{"formula": "Pt₂CuIn₄", "sg": "No. 166", "xc": "r²SCAN", "unscreened plasma energy of free electrons [eV]": 6.73, "least unscreened plasma energy over polarisations [eV]": 6.18, "lowest plasmon [eV]": 11.80, "plasmonic quality −ε1/ε2 at 633 nm": 1.0, "sunlight absorbed by an opaque piece [%]": 25, "daylight through a 10 nm film [%]": 33}
{"formula": "BaFeAgP", "sg": "No. 129", "xc": "r²SCAN", "Curie Weiss temperature [K]": -1010}
{"formula": "Zr₂Al₄C₅", "sg": "No. 166", "xc": "r²SCAN", "remark": "metallic, and in good metals electrons carry most of the heat", "electronic thermal conductivity by Wiedemann Franz at 300 K [W/(m K)]": 13, "bulk over shear modulus": 1.40, "longitudinal sound speed [km/s]": 9.27, "transverse sound speed [km/s]": 5.61, "mean sound speed [km/s]": 6.20, "Debye temperature [K]": 806, "minimum lattice thermal conductivity [W/(m K)]": 2.2}
{"formula": "CaZr₂F₁₀", "sg": "No. 15", "xc": "HSE06", "calculated least direct gap [eV]": 8.20, "calculated band gap with spin-orbit coupling [eV]": 8.19}
{"formula": "Ta₅Mo₃", "sg": "No. 12", "xc": "r²SCAN", "width of hyperbolic range [eV]": 0.00, "mean interband ε2 from 800 to 2500 nm": 40}
{"formula": "C₅H₃BrO₂", "sg": "No. 33", "xc": "r2SCAN+rVV10", "electron density of states mass [m_e]": 3.3, "effective density of conduction states at 300 K [per cm³]": 1.5e+20, "distance to the next conduction band [eV]": 0.00, "hole mass [m_e]": 7.6, "hole density of states mass [m_e]": 8.8, "effective density of valence states at 300 K [per cm³]": 6.5e+20}
{"formula": "Y₂Rh₅AgGe₂", "sg": "No. 127", "xc": "r²SCAN", "reflectance (450 nm) [%]": 47, "reflectance (550 nm) [%]": 58, "reflectance (633 nm) [%]": 61, "reflectance (650 nm) [%]": 61}
{"formula": "IrPt₅Zn₆", "sg": "No. 10", "xc": "r²SCAN", "width of hyperbolic range [eV]": 0.00, "mean interband ε2 from 800 to 2500 nm": 19}
{"formula": "C₆H₁₀Cl₂N₂", "sg": "No. 15", "xc": "r2SCAN+rVV10", "hole mass (at 5° from c) [m_e]": 1.6, "hole mass (at 5° from the normal to the bc plane) [m_e]": 4.2, "hole mass (along b) [m_e]": 8.6}
{"formula": "TiMnPt₂", "sg": "No. 123", "xc": "r²SCAN", "shear modulus [GPa]": 88.1, "Young's modulus [GPa]": 230, "Poisson ratio": 0.30, "density [g/cm³]": 13.8, "hydrostatic bulk modulus [GPa]": 194, "universal anisotropy index": 0.20}
{"formula": "Ca2MnAl2Si3O12(OH)", "sg": "P21/m", "xc": "r2SCAN+U", "energy of formation [eV per atom]": -3.1}
{"formula": "AgScSnS₃", "sg": "No. 62", "xc": "HSE06", "calculated band gap [eV]": 2.0}
{"formula": "Y₂Ir₄Ga₃Ge", "sg": "No. 115", "xc": "r²SCAN", "colour CIELAB (L*)": 78, "colour CIELAB (a*)": 2, "colour CIELAB (b*)": 1, "colour CIELAB (C*)": 2}
{"formula": "TaMo₃", "sg": "No. 71", "xc": "r²SCAN", "remark": "metallic, and in good metals electrons carry most of the heat", "electronic thermal conductivity by Wiedemann Franz at 300 K [W/(m K)]": 160, "bulk over shear modulus": 2.23, "longitudinal sound speed [km/s]": 5.84, "transverse sound speed [km/s]": 3.09, "mean sound speed [km/s]": 3.46, "Debye temperature [K]": 407, "minimum lattice thermal conductivity [W/(m K)]": 1.0}
{"formula": "BaLaMnSnO₆", "sg": "No. 8", "xc": "r2SCAN+U", "hole mass (at 7° from the normal to the bc plane) [m_e]": 0.55, "hole mass (at 7° from c) [m_e]": 1.9, "hole mass (along b) [m_e]": 2.4}
{"formula": "Li3AgHg", "sg": "C2/c", "xc": "r²SCAN", "mean Bader charge (Li) [e]": 0.85, "mean Bader charge (Ag) [e]": -1.16, "mean Bader charge (Hg) [e]": -1.39}